DFT results

amorphous gallium-zinc oxide (1:1 Ga:Zn), Ga atom (with a share of the trapped electrons; neighbours O at 1.84, 1.85 and 1.98 Å; nearest metal Ga at 2.51 Å; 1.45 Å from the defect) at an O vacancy (charge 0; the missing O was bonded to 2 Ga and 2 Zn; nearest metals Ga at 1.4 Å, Ga at 1.6 Å, Zn at 2.3 Å, Zn at 2.8 Å and Zn at 2.9 Å); HSE06 ΔSCF on r²SCAN geometries (remark: not checked against measurements; a learned potential made the glass); XPS chemical shift ΔEb of the Ga 2p level relative to its mean in the defect-free film -0.10 eV
amorphous InGaZnO4 of low density (5.24 g/cm³), Ga atom (with a share of the trapped electrons; neighbours O at 1.87, 1.91 and 1.96 Å; nearest metal Zn at 2.45 Å; 3.39 Å from the defect) at an O vacancy (charge 0; the missing O was bonded to 2 In and 1 Ga; nearest metals In at 2.4 Å, In at 2.5 Å, Ga at 3.1 Å, Ga at 3.4 Å and In at 3.5 Å); HSE06 ΔSCF on r²SCAN geometries (remark: not checked against measurements; a learned potential made the glass); XPS chemical shift ΔEb of the Ga 2p level relative to its mean in the defect-free film -0.76 eV